Task: estimate the rev-vdW-DF2 result for O in-diffusion at the Si-terminated (021) surface of C49-TiSi2 (axes a < c < b, the most weakly bound atom of an adsorbed layer of 4.9 O atoms/nm² (4 per cell), with the others left on the surface, from its most stable site on the surface to that up to 2.37 Å deep) (remark: not checked against measurements; the real surface would probably be partly covered by its own adatoms).
Answer: overall barrier (without zero-point energy) 2.16 eV, zero-point correction to the barrier -0.02 eV and rate prefactor (300 °C) 8.4e+12 s⁻¹

Task: estimate the RPBE result for W grain-boundary diffusion in the (11-22)[1-100] symmetric tilt GB of HCP Ru (remark: the same calculation in r2SCAN missed its lab check).
Answer: migration barrier of the pair of substitutional W and a vacancy on Ru sites (along [1-100]) 1.87 eV and migration barrier of the pair of substitutional W and a vacancy on Ru sites (along [11-2-3]) 1.30 eV

Task: estimate the r²SCAN ΔSCF on r²SCAN+rVV10 geometries result for a surface Hf atom (bonded to 6 O, and to N of the adsorbate; 0.9 Å below the adsorbate-free surface's top heavy atom; one of 3 alike) beside the adsorbed product of the step Zr(NMe2)4 → Zr(NMe2)3* + NMe2* on clean (-111)-oriented monoclinic HfO2 surface (adsorbed at an areal density of 0.76/nm²) (remark: its lab check passed, but had no case like this; its calibration, in a metal, may not carry over; the product may have lower forms; less sure for a transition metal in a compound).
Answer: core-level Hf 4f7/2 binding energy (from the vacuum level of the adsorbate-free surface, calibrated to one measured line) 21.53 eV

Task: estimate the DFT-LDA result for Ruddlesden-Popper-type Sr5Ti4O13 with 1 La and 1 Al substituting for Sr and Ti, respectively, per 2 formula units (lowest-energy arrangement found, stress-free, space group C2, axes of the ideal Ruddlesden-Popper cell with a ≤ b) (remark: not checked against measurements; functionals disagree on whether it's polar; its symmetry isn't settled; includes local shifts around the defects).
Answer: mean polar displacement of Ti along a 0.000 Å, mean polar displacement of Ti along b 0.000 Å and mean polar displacement of Ti along c 0.003 Å

Task: estimate the RPBE//rev-vdW-DF2 result for the reaction 5 TiCpCl3(g) + 21 SiH3Cl(g) → Ti5Si3(s) + 5 CpH(g) + 18 SiH2Cl2(g) + 11 H2(g) (remark: this method missed its lab check, putting depositions too far uphill).
Answer: electronic reaction energy 4.68 eV, reaction free energy with each gas at 1 bar (200 °C) 0.28 eV, reaction free energy with each gas at 1 bar (300 °C) -0.60 eV and reaction free energy with each gas at 1 bar (400 °C) -1.47 eV

Task: estimate the TASK on r²SCAN geometries result for GaP (F-43m) with 6.25% of the Ga atoms replaced by Cd (1.5×10²¹ cm⁻³) (neutral dopants in a periodic supercell, undoped r2SCAN lattice parameters, without SOC) (remark: not checked against measurements).
Answer: shift of the valence band edge on doping (aligned at the host's cores) 0.204 eV, spectral weight kept by the valence band edge 90 %, share of the valence band edge on Cd 4.9 %, shift of the conduction band edge on doping (aligned at the host's cores) 0.129 eV, spectral weight kept by the conduction band edge 97 % and share of the conduction band edge on Cd 2.3 %

Q: What does RPBE give for intergranular diffusion of Hf along the Σ5 (310)[001] symmetrical tilt boundary in fcc Rh (remark: the same calculation in r2SCAN missed its lab check)?
A: The activation energy including any defect formation (along [001]) is 2.12 eV.

Q: What does r²SCAN+rVV10 give for the band of the O-H stretch of OH bonded to Si (one mode per cell) at the reacting site after the step O-SiMe3* + SiCl4 → O-SiCl3* + SiMe3Cl (earlier: SiMe3(NMe2) binds at O-H and loses NMe2 as HNMe2) on OH-terminated α-cristobalite SiO2(101) with 4.9 single Si-OH groups per nm² (1.6 nm² supercell) (remark: such values missed their lab check in r2SCAN+rVV10; the product may have lower forms)?
A: The harmonic wavenumber is 3838 cm-1, the anharmonic wavenumber (Morse estimate) is 3652 cm-1 and the harmonic wavenumber with D in place of H is 2795 cm-1.

Q: What does HSE06 hybrid DFT give for interstitial Zr in monoclinic ZrO2 [P21/c] (net spin 0 μB at charge 0 and 1 μB at charge -1, in a metastable form at charge 0) (remark: such energies were too low in their lab check)?
A: The vertical photoionization energy (electron release from charge -1) is 1.10 eV.

Q: What does r2SCAN meta-GGA give for an O atom (bonded to 1 In and 2 Ga; 1.57 Å from the defect) at interstitial H (charge +1; as a hydroxyl; nearest metals Ga at 2.3 Å, Ga at 2.4 Å, Ga at 2.7 Å, Ga at 2.8 Å and In at 2.9 Å) in amorphous indium gallium oxide with an atomic In:Ga ratio of 1:1 (remark: not checked against measurements; a learned potential made the glass; without the cell's charged background, about 0.2 eV higher per unit of positive charge; with the core hole its sign may differ)?
A: The initial-state O 1s binding-energy shift (relative to its element's mean in the defect-free film) is 0.59 eV and the initial-state O 1s binding-energy shift (relative to the same atom without the defect) is 0.57 eV.

Q: What does HSE06 ΔSCF on r²SCAN geometries give for a substitutional Pt atom in diamond (C) (charge 0, atom: C with 3 C at 1.43 to 1.53 Å and 1 Pt at 1.84 Å, 1.8 Å from the defect) (remark: such values missed their lab check; the ground state's spin is unsure; one k-point can split like atoms by about 0.3 eV)?
A: The core-level C 1s binding-energy shift (relative to the perfect crystal) is -2.07 eV.

Task: estimate the r2SCAN meta-GGA result for Zn2SnO4 (P4122) with Ti/(Ti+Zn) = 3.12% (7.7×10²⁰ cm⁻³) (dopants: neutral and periodic, site neighbors: 6 O, lattice: undoped r2SCAN, SOC: off) (remark: not checked against measurements).
Answer: shift of the valence band edge on doping (aligned at the host's cores) -0.024 eV, spectral weight kept by the valence band edge 90 %, share of the valence band edge on Ti 0.0 %, spin splitting of the valence band edge (minority minus majority) 0.000 eV, shift of the conduction band edge on doping (aligned at the host's cores) -0.010 eV and spectral weight kept by the conduction band edge 98 %

Task: estimate the r2SCAN meta-GGA result for Be on In's site next to a vacancy of P in zinc-blende InP [F-43m] (charge +2, C3v symmetry) (remark: the defect has a further local mode, which wasn't calculated; further local modes may be missing).
Answer: mean distance from Be to 3 P neighbours (for the defect's Be, 64-site cell, one k-point) 2.168 Å and net spin moment 0 μB

Task: estimate the RPBE on rescaled r²SCAN geometries result for an O interstitial defect in Si2Zr [#63] (lowest-energy site, O coordinated by 1 Si and 1 Zr, O from H2O with H2 as by-product) (remark: not checked against measurements).
Answer: solution energy (without zero-point energy) 1.48 eV and solution energy (with zero-point energy from r2SCAN) 1.28 eV

Q: What does r²SCAN-D4/SMD//B3LYP-D4 give for the HCl-mediated splitting of the Ti–O bond in the Ti(OH)3-OSi(OH)3 cluster model of titanium silicate in aqueous media (3 additional explicit water molecules, 1 M preassociated etchant, incoming ligand binds to the metal first) (remark: this method missed its lab check; the metal has fewer neighbors than in many solids, so may react far more easily than its film; the metal may hold too few waters; ωB97M-V's barriers on metals are below measured ones; forms with a further bridge, which can be much lower, were left out)?
A: The Gibbs energy barrier at 25 °C (largest rise from the reactants or any minimum reached first) is 40.2 kJ/mol and the log10 of the Eyring rate per bond in s⁻¹ (25 °C, 1 mol/L of preassociated etchant) is 5.7.

Q: What does r2SCAN meta-GGA give for an In atom (bonded to 5 O; 3.87 Å from the defect) at interstitial H (charge +1; as a hydroxyl; nearest metals In at 2.6 Å, In at 2.6 Å, Ga at 2.6 Å, Ga at 2.7 Å and In at 3.0 Å) in amorphous In-Ga-Zn oxide (In:Ga:Zn = 3:2:1) (remark: such values missed their lab check, which had only other elements; a learned potential made the glass)?
A: The quadrupole coupling C_Q of ¹¹⁵In is 224 MHz and the field-gradient asymmetry η is 0.81.

Task: estimate the rev-vdW-DF2 result for the reaction Si2H6* → SiH3SiH2* + H* on Si-terminated tetragonal MoSi2(112) precovered with 3.6 (Cp) per nm² (1.65 nm² surface supercell) (remark: the layer rearranges into a higher form than its reference, and a lower one may exist; the search may have missed a lower arrangement of the layer).
Answer: Si-H distance in the transition state (breaking bond) 1.72 Å, magnitude of the transition state's imaginary frequency (rigid slab) 125 cm-1, net Bader charge on the adsorbate in the transition state -0.28 e and zero-point correction to the forward barrier -0.09 eV

Task: estimate the transition-state theory on r²SCAN+rVV10 with RPBE's prefactor result for a single Hf adatom at a close-packed step of fcc Co(100) (remark: this method missed its lab check on barriers; the adatom is metastable, as it's lower once it enters or rearranges the surface; the prefactor is assumed, and may be tenfold off).
Answer: rate per path of descending the step by exchange (25 °C) 1400 s⁻¹, rate per path of descending the step by exchange (100 °C) 90000 s⁻¹, rate per path of descending the step by exchange (250 °C) 1e+07 s⁻¹ and rate per path of descending the step by exchange (400 °C) 1.4e+08 s⁻¹

Task: estimate the harmonic transition-state theory on r²SCAN+rVV10//rev-vdW-DF2 result for the reaction CH3OH* → CH3O* + H* on Ir(111) precovered with 2.5 Me-amd per nm² (1.61 nm² cell, Me-amd: N,N'-dimethylacetamidinate) (remark: the same calculation in rev-vdW-DF2 missed its lab check on clean surfaces' barriers).
Answer: log10 of the forward rate constant in s⁻¹ (200 °C) 6.6, log10 of the forward rate constant in s⁻¹ (300 °C) 7.4, log10 of the forward rate constant in s⁻¹ (400 °C) 8.0 and log10 of the backward rate constant in s⁻¹ (300 °C, per site at unit coverages) 7.7

Q: What does r2SCAN meta-GGA give for V-doped 3C-SiC (F-43m, 7.6×10²⁰ cm⁻³, 1.56% of Si sites substituted) (neutral impurities periodically arranged on sites of -42m symmetry, undoped crystal's r2SCAN cell dimensions, no spin-orbit interaction) (remark: not checked against measurements; another form is close in energy, and other methods may prefer it; other states lie between the host-like edges)?
A: The theoretical change in the band gap on doping (between the host-like band edges) is 0.048 eV.

Q: What does HSE06 on r²SCAN geometries give for an In atom (neighbours O at 2.08, 2.08, 2.11, 2.12 and 2.25 Å; nearest metal Ga at 3.17 Å; 4.44 Å from the defect) at an O vacancy with one H 3.4 Å away (charge 0; as H on metal; the missing O was bonded to 2 In and 2 Ga; the metals nearest to the vacant site are In at 2.2 Å, In at 2.3 Å, Zn at 2.4 Å, In at 2.7 Å and Ga at 3.2 Å) in amorphous oxide with a metal composition of In:Ga:Zn = 2:3:1 (remark: a learned potential made the glass; this form is never the stable one in HSE06)?
A: The net s spin on the atom (in its PAW sphere) is 0.004 electrons, the net p spin on the atom (in its PAW sphere) is 0.002 electrons and the net d spin on the atom (in its PAW sphere) is 0.001 electrons.

Q: What does r2SCAN meta-GGA give for a Zn substitutional on Os in AlOs [#221] (Δμi ≤ 0 and vacancy E_f ≥ 0 as the only bounds on the rich limits, no limits from other compounds) (remark: not checked against measurements)?
A: The solution energy (Os-rich, Zn from bulk Zn) is 0.31 eV and the solution energy (Al-rich, Zn from bulk Zn) is -0.58 eV.

Q: What does r²SCAN with HSE06 band edges give for an Ar interstitial defect in SeZn (μi = μi(pure element) for every species) (remark: a lower state may be missing; not checked against measurements)?
A: The formation energy with Fermi level in mid gap is 3.92 eV and the most stable charge with Fermi level in mid gap is 0.00 e.

Task: estimate the ωB97M-V/SMD//B3LYP-D4 result for the wet-etch step in which OH⁻(aq) cleaves the Si-Si bond of SiH3-SiH3 (cluster model of Si) (with 1 more explicit water and 1 M etchant, adduct-forming associative path) (remark: this method missed its lab check; with so few waters the barrier may be far off).
Answer: gas-phase electronic part of the Gibbs energy barrier at 25 °C -95.4 kJ/mol, continuum solvation part of the Gibbs energy barrier at 25 °C 83.9 kJ/mol, zero-point part of the Gibbs energy barrier at 25 °C 7.9 kJ/mol, thermal enthalpy part of the Gibbs energy barrier at 25 °C -0.5 kJ/mol and entropic (-TΔS) part of the Gibbs energy barrier at 25 °C 39.3 kJ/mol

Task: estimate the r²SCAN+rVV10 result for HfCp(NMe2)3 adsorbed on fluorinated bixbyite Y2O3(111), with 3.1 bridging F per nm² (undissociated, 0.52 molecules/nm²) (remark: not checked against measurements).
Answer: adsorption energy (negative if bound) -1.90 eV

Task: estimate the rev-vdW-DF2 result for an ordered monolayer of the thiol C6HF5S (R-SH → RS* + ½ H2, R = pentafluorophenyl) on bare Mo(110) surface (molecular coverage 2.86 nm⁻², 1 per periodic cell) (remark: not checked against measurements).
Answer: work function of the uncoated surface 4.87 eV

Q: What does B3LYP-D4/C-PCM give for the third transition state in the aqueous cleavage of the Si-O bond of Si(OH)F2-OSiH3 (a cluster model of SiO2) by HF (2 further explicit waters, etchant at 1 mol/L, associative path; at this point: Si-O breaks)?
A: The Si-O distance (bond to the leaving group) is 2.238 Å and the magnitude of the imaginary frequency is 106 cm-1.

Task: estimate the binary-encounter-Bethe (BEB) theory on G0W0 levels//ωB97X-D3(BJ) result for gaseous Sb(SiMe3)3 (name: tris(trimethylsilyl)antimony) (remark: this method missed its lab check).
Answer: peak total electron-impact ionization cross section 46.5 Å²

Q: What does r2SCAN meta-GGA give for a Ga atom (bonded to 4 O; 3.39 Å from the defect) (the higher in shift of 2 such) at interstitial H (charge -1; as a hydroxyl; nearest metals Ga at 2.4 Å, Ga at 2.6 Å, Ga at 3.0 Å, Ga at 3.4 Å and Ga at 3.4 Å) in amorphous Ga2O3 (remark: not checked against measurements; a learned potential made the glass; metals trap two of the electrons; includes a lasting rearrangement of the glass; without the cell's charged background, about 0.2 eV higher per unit of positive charge; with the core hole its sign may differ)?
A: The initial-state Ga 1s binding-energy shift (relative to its element's mean in the defect-free film) is -0.08 eV and the initial-state Ga 1s binding-energy shift (relative to the same atom without the defect) is 0.02 eV.

Q: What does HSE06 ΔSCF on r²SCAN geometries give for an O atom (of a hydroxyl; neighbours Zn at 1.95 Å (which has 4 O), Zn at 2.02 Å (4 O), Zn at 2.30 Å (5 O); H at 0.974 Å; 0.97 Å from the defect) at interstitial H (charge -1; as a hydroxyl; nearest metals Zn at 2.6 Å, Zn at 2.6 Å, Zn at 2.6 Å, Ga at 2.7 Å and Zn at 2.7 Å) in amorphous oxide with a metal composition of In:Ga:Zn = 1:3:6 (remark: a learned potential made the glass; metals trap two of the electrons, and in HSE06 such forms are almost never as stable as charge +1; includes a lasting rearrangement of the glass; without the cell's charged background, about 0.2 eV higher per unit of positive charge)?
A: The core-level O 1s binding-energy shift (relative to its element's mean in the defect-free film) is 0.81 eV.

Task: estimate the transition-state theory on r²SCAN+rVV10 result for the reaction Si-O + CH3OH → Si-OCH3 + H-O of one molecule with one Si-O bond in OSG network (SiCOH) of composition Si22C22O33H66 with as many CH3 groups as silicon atoms (one typical bond, r = 1.63 Å, θ(Si–O–Si) = 130°, nearest neighbors of attacked Si: 3 O and 1 C, of leaving O: 2 Si) (remark: not checked against measurements; the glass is a bond-switching model; no tunnelling or back reaction).
Answer: log10 of the prefactor in s⁻¹ (including the zero-point term, 900 °C) 12.5

Task: estimate the LAK on r²SCAN geometries result for an In atom (bonded to 5 O at 2.08 to 2.29 Å) in amorphous In-Zn oxide (In:Zn = 2:1) (defect-free, quenched sample 7) (remark: such values missed their lab check, which had only other elements; a learned potential made the glass).
Answer: quadrupole coupling C_Q of ¹¹⁵In -136 MHz